Calculated properties

r2SCAN meta-GGA gives Zn solute atom at the [001] symmetric tilt Σ5 (310) grain boundary in face-centred cubic Ir (one solute per 0.94 nm² of GB, occupying the Ir site that is most compressed) (remark: this method missed its lab check) an E_seg relative to a substitutional site in bulk Ir (negative if bound) of 0.04 eV.